| Formula | Symmetry | lab value | Functional | Zero-frequency birefringence at the independent-particle level | n(0) (IPA) |
|---|---|---|---|---|---|
| Ca2BCF3 | #64 | - | r2SCAN+rVV10 with independent particles and HSE06's gap, at long wavelengths | 0.662 | 2.19 |
| B2S3 | P1 | - | r2SCAN with independent particles and HSE06's gap, at long wavelengths | 0.591 | 2.11 |
| ZnGeAsP | #24 | - | r2SCAN with independent particles and r2SCAN's gap, at long wavelengths | 0.044 | 3.49 |
| SrAl2Se4 | Cccm | - | r2SCAN with independent particles and G0W0's gap, at long wavelengths | 0.089 | 2.17 |
| K5CuSb2 | #194 | - | r2SCAN+rVV10 with independent particles and HSE06's gap, at long wavelengths | 0.504 | 2.45 |
| Sr2Ca2SbBr5 | #71 | - | r2SCAN+rVV10 with independent particles and HSE06's gap, at long wavelengths | 0.061 | 2.07 |
| niobium(V) oxide (Nb2O5) | #92 | Nb2O5 (B, C2/c): refractive index 2.64 (at 632.8 nm) | r2SCAN with independent particles and HSE06's gap, at long wavelengths | 0.062 | 2.16 |
| BaAlGeF | #156 | - | r2SCAN+rVV10 with independent particles and HSE06's gap, at long wavelengths | 0.775 | 3.11 |
| magnesium cobalt hydride (Mg2CoH5) | #107 | - | r2SCAN with independent particles and r2SCAN's gap, at long wavelengths | 0.413 | 2.67 |
| MgBe2Ta2N4 | #166 | - | r2SCAN+rVV10 with independent particles and HSE06's gap, at long wavelengths | 0.565 | 3.16 |
| Ba3Zn2As2O2 | R-3m | - | r2SCAN with independent particles and r2SCAN's gap, at long wavelengths | 0.054 | 2.84 |
| defect chalcopyrite HgAl2Se4 | #82 | - | r2SCAN+rVV10 with independent particles and HSE06's gap, at long wavelengths | 0.056 | 2.52 |
| tetragonal zirconium oxysulfide | #129 | - | r2SCAN with independent particles and r2SCAN's gap, at long wavelengths | 0.054 | 3.05 |
| NaInSe2 | R-3m | - | r2SCAN+rVV10 with independent particles and HSE06's gap, at long wavelengths | 0.130 | 2.58 |
| YSeF | P63/mmc | - | r2SCAN with independent particles and HSE06's gap, at long wavelengths | 0.123 | 2.22 |
| tin monoselenide (SnSe) | #36 | SnSe (Pnma): refractive index 3.8 (at 589 nm) | r2SCAN+rVV10 with independent particles and HSE06's gap, at long wavelengths | 0.363 | 3.90 |
| AgNbMoO6 | #4 | - | r2SCAN with independent particles and HSE06's gap, at long wavelengths | 0.133 | 2.37 |
| antimony oxybromide (SbOBr) | #54 | - | r2SCAN with independent particles and HSE06's gap, at long wavelengths | 0.094 | 2.23 |
| cesium tetrachloropalladate(II) (Cs2PdCl4) | #123 | Cs2PdCl4 (phase not stated): refractive index 1.56 (at 589 nm, along c) | r2SCAN+rVV10 with independent particles and HSE06's gap, at long wavelengths | 0.149 | 1.68 |
| ordered SnTe0.5Se0.5 | #160 | - | r2SCAN with independent particles and G0W0's gap, at long wavelengths | 0.002 | 6.56 |
| lanthanum oxysulfide (La2O2S) | #38 | La2O2S (P-3m1): refractive index 2.21 | r2SCAN with independent particles and G0W0's gap, at long wavelengths | 0.063 | 2.07 |
| WSi2P4 | P63/mmc | - | r2SCAN+rVV10 with independent particles and HSE06's gap, at long wavelengths | 0.464 | 3.59 |
| Ti2O3(TeO3) | #157 | - | r2SCAN with independent particles and HSE06's gap, at long wavelengths | 0.243 | 2.25 |
| NaInGeTe4 | #82 | - | r2SCAN+rVV10 with independent particles and HSE06's gap, at long wavelengths | 0.146 | 2.79 |
| Li4CaSn4Te7 | #156 | - | r2SCAN+rVV10 with independent particles and HSE06's gap, at long wavelengths | 0.311 | 4.28 |
| NaSr2ReO6 | #87 | - | r2SCAN with independent particles and HSE06's gap, at long wavelengths | 0.006 | 2.13 |
| Cs2CdP2O7 | #62 | - | r2SCAN with independent particles and HSE06's gap, at long wavelengths | 0.009 | 1.58 |
| KSnSb | P63mc | - | r2SCAN+rVV10 with independent particles and r2SCAN+rVV10's gap, at long wavelengths | 0.488 | 3.29 |
| Sr2AgPBr2 | #166 | - | r2SCAN+rVV10 with independent particles and HSE06's gap, at long wavelengths | 0.318 | 2.39 |
| CuSe3Br | #53 | - | r2SCAN+rVV10 with independent particles and HSE06's gap, at long wavelengths | 0.508 | 2.69 |
| cubic STO | - | refractive index 2.2907 (at 1400 nm); SrTiO3 (phase not stated): size of the birefringence 0.001 (single crystal, 99% 18O-substituted, ferroelectric, approximate low-temperature maximum, zero field, rotating analyzer) | r2SCAN with independent particles and HSE06's gap, at long wavelengths | 0.000 | 2.23 |
| Ba2ZnN2 | #139 | - | r2SCAN+rVV10 with independent particles and HSE06's gap, at long wavelengths | 0.674 | 2.50 |